HSE06 predicts that HgAl2Te4 in I-4 has a total magnetic moment per atom of 0.00 Bohr magnetons per atom.